Compound; System; Theory; Remark; ¹¹⁵In nuclear quadrupole coupling constant (C_Q) [MHz]
low-density a-InGaZnO4 model with ρ = 5.53 g·cm⁻³; "In atom (bonded to 5 O; 3.72 Å from the defect) at interstitial H (charge -1; as H on metal; nearest metals In at 1.9 Å, In at 2.0 Å, In at 3.6 Å, In at 3.7 Å and In at 3.7 Å)"; HSE06 on r²SCAN geometries; "such values missed their lab check, which had only other elements; a learned potential made the glass; usually not the lowest form at this charge"; -293